{"formula": "CsAuTe", "sg": "Pnma", "xc": "HSEsol", "formation energy from the elements [eV/atom]": -0.74}